compound & case & theory & remark & quadrupole coupling C_Q of ¹⁷O [MHz] & field-gradient asymmetry η \\
\hline
am-InGaZnO4 & O atom (bonded to 2 Ga and 1 Zn; 3.28 Å from the defect) at an O vacancy (charge 0; the missing O was bonded to 1 In and 2 Ga; nearest metals Ga at 1.6 Å, Ga at 1.8 Å, In at 2.3 Å, Zn at 2.9 Å and Zn at 3.0 Å) & r2SCAN & such values missed their lab check; a learned potential made the glass & 4.67 & 0.08 \\
amorphous phase of In-Ga-Zn-O with 3:1:2 cation stoichiometry & O atom (of a hydroxyl; neighbours Zn at 1.97 Å (which has 5 O), In at 2.31 Å (5 O), In at 2.34 Å (5 O); H at 0.998 Å; 1.0 Å from the defect) at interstitial H (charge +1; as a hydroxyl; nearest metals Zn at 2.3 Å, Zn at 2.3 Å, In at 2.6 Å, In at 2.9 Å and In at 3.0 Å) & r2SCAN & such values missed their lab check; a learned potential made the glass; the sign means little, as η is near 1 & 4.77 & 0.87 \\